compound & symmetry & theory & bulk modulus B0 [GPa] \\
\hline
ordered Mg0.5Cd0.5Se & P-4m2, tetragonal & PET-OMAD-S (machine-learned potential) & 49 \\
MgZr3Cu2NiAl2 & Amm2 & GGA-PBEsol & 122 \\